Calculated properties

optB86b-vdW predicts that CaLaPt in Cmcm, orthorhombic has a density of states within about 0.2 eV of the Fermi level of 0.835 states/eV per atom. PBEsol gives Sr2WO5 in C2/c, monoclinic ((001) biaxial strain, ε∥ = +2.4%, ε⊥ = 0) a highest zone-centre vibration of the computed cell of 905.3 cm⁻¹, an energy relative to the unstrained cell of 7.000 meV/atom and a mean in-plane stress, positive in tension of 3.448 GPa. LDA gives HfSn2 in Cmcm a density of states within about 0.2 eV of the Fermi level of 0.376 states/eV per atom. PBEsol+DMFT predicts that HfFeIrIn in F-43m, cubic has a largest lasting moment of a d shell in the paramagnet of 0.439 μB, a largest instantaneous moment of a d shell of 1.776 μB and a mass enhancement of the quasiparticles of 1.706. PET-OMat-S (machine-learned potential) predicts that TiNb2 in Cmmm, orthorhombic has a volume of 18 Å³/atom. PET-OMAD-S (machine-learned potential) gives Al4P2AsSb in Amm2 (-1.5% biaxial strain in the (001) plane) a volume of 23 Å³/atom. r²SCAN+D3(BJ) gives Sc2S in P4/nmm a density of states within about 0.2 eV of the Fermi level of 0.677 states/eV per atom. RS-DDH gives Mg3ZnSe4 in R-3m, rhombohedral (pressure: 7.5 GPa) a theoretical band gap of 1.9 eV. PET-OMAD-S (machine-learned potential) gives Li4CaSb2 in R-3m, rhombohedral a shear modulus (Hill average) of 25.68 GPa, a Young's modulus (Hill average) of 60.70 GPa, an elastic constant C11 of 78.97 GPa, an elastic constant C12 of 13.34 GPa, an elastic constant C13 of 10.81 GPa and an elastic constant C33 of 60.91 GPa. r2SCAN predicts that Ba2CuO2F in R-3m, rhombohedral has an electron effective mass of 1.16 m_e. SG4 gives CdY2Ag in P4/mmm, tetragonal a formation energy of -0.3 eV/atom. LAK gives Li3LaSb2 in P-3m1 (on the lattice of Li3LaBi2) a theoretical band gap of 0.6 eV. r2SCAN gives GaAl2P2As in P3m1, trigonal (pressure: 1 GPa) a lowest optical phonon at the zone centre (negative if imaginary) of 73.24 cm⁻¹, a mean lattice thermal conductivity at 300 K of 48.47 W/(m K), a lattice thermal conductivity across the c axis at 300 K of 54.20 W/(m K), a lattice thermal conductivity along the c axis at 300 K of 37.00 W/(m K) and a mean lattice thermal conductivity at 300 K with a single isotope of each element of 49.27 W/(m K). r2SCAN gives Ga4AlP3As2 in R3m, rhombohedral (using the In4AlP3As2 cell parameters) a theoretical smallest direct gap of 0.331 eV. PBEsol predicts that Ag3Sn in I4/mmm has a resistivity times mean free path, ρλ (in the basal plane) of 10.46 10⁻¹⁶ Ω m² and a resistivity times mean free path, ρλ (along c) of 12.37 10⁻¹⁶ Ω m². evGW0@r²SCAN predicts that Sr2SnO3Se in Ama2, orthorhombic has a theoretical smallest direct gap of 4.205 eV. HSE06 predicts that zinc-blende InSb ([110] axis strained uniaxially by +3.6%) (remark: doubtful: the gap is so narrow that the bands may be crossed or inverted) has a theoretical band gap of 0.1 eV. When unstrained InSb (zincblende, F-43m) is measured, the band gap is 0.17 eV (300 K). PBEsol gives Ca4Mg4SeSTe6 in Pm, monoclinic (remark: doubtful: the cell and its end members may not have kept one structure) an energy of mixing from Mg8SeSTe6 and Ca8SeSTe6 in the Pm structure of 28.86 meV/atom. r²SCAN+D3(BJ)-ATM predicts that CsRb2ScP2O8 in P-3m1 has an electron effective mass of 1.36 m_e. PBEsol predicts that Zr6CN5 in P4/mmm, tetragonal has an elastic constant C33 of 563.2 GPa, an elastic constant C44 of 129.0 GPa, a Poisson's ratio (Hill average) of 0.247, a longitudinal speed of sound in a polycrystal of 8.100 km/s, a transverse speed of sound in a polycrystal of 4.696 km/s and an elastic Debye temperature of 678.6 K. r2SCAN predicts that SrAg2GaAl in Imm2, orthorhombic has a formation energy of -0.3 eV/atom. PET-OMat-S (machine-learned potential) gives Mg3AgCu2 in P-3m1, trigonal a shear modulus (Hill average) of 31.74 GPa, a Young's modulus (Hill average) of 82.00 GPa, an elastic constant C11 of 123.0 GPa, an elastic constant C12 of 43.41 GPa, an elastic constant C13 of 30.18 GPa and an elastic constant C33 of 136.8 GPa. PBEsol predicts that CdHgTe2 in Pmn2_1, orthorhombic (remark: without LO-TO splitting) has a highest zone-center phonon of 149 cm-1. r2SCAN gives Ti3MoSi2 in Fmm2, orthorhombic ([010] axis strained uniaxially by -1%) a lowest optical phonon at the zone centre (negative if imaginary) of 167.9 cm⁻¹. AM05 gives ZnSnF6 in R-3, rhombohedral (remark: doubtful: it relaxed to a cell whose proportions differ from the given one's by over 8%) a theoretical band gap of 3.7 eV. r²SCAN+rVV10 gives SnGeBi2S5 in R3m a bulk modulus of 32 GPa. GLLB-SC predicts that ZrGe5N8 in R-3m, rhombohedral has a theoretical band gap of 1.9 eV. LDA gives VWRhNi in Pmmm, orthorhombic (using the VWRhPt cell parameters) a magnetic moment of 0.0 μB/atom. HSE06 gives Mg3Y2La in P4/mmm, tetragonal a lowest optical phonon at the zone centre (negative if imaginary) of 65.70 cm⁻¹. PET-OMat-S (machine-learned potential) predicts that MgWN2 in P63mc has a formation energy of -0.6 eV/atom. r²SCAN+SOC predicts that RhPt5 in C2/m has a density of states within about 0.2 eV of the Fermi level of 1.631 states/eV per atom. PBEsol gives AgTeO3 in P2_1/m, monoclinic a formation energy of -0.7 eV/atom.